Computed values

formula, space group, system, theory, maximum PF/τ at 300 K [×10¹⁰ W/(m K² s)], maximum PF/τ at 600 K [×10¹⁰ W/(m K² s)], maximum PF/τ at 900 K [×10¹⁰ W/(m K² s)]
monoclinic InGa3O6, #8, holes, r²SCAN + SOC, 22, 37, 43
cubic Nb3Sb2Te5, #217, CB electrons, HSE06 + SOC, 10, 16, 18